DFT results

With DFT (r2SCAN), we obtain for monoclinic ScOF a highest vibration at Γ, without the longitudinal shift of 677 cm⁻¹, a strongest Raman line between 120 and 400 cm⁻¹ of 359 cm⁻¹, a scattering efficiency of the strongest Raman line between 120 and 400 cm⁻¹ of 61.3 10⁻⁹ per cm and steradian, a share of the strongest Raman line between 120 and 400 cm⁻¹ in the spectrum's area of 21 % and a scattering efficiency of all the Raman lines between 120 and 400 cm⁻¹, longitudinal ones aside of 172.4 10⁻⁹ per cm and steradian.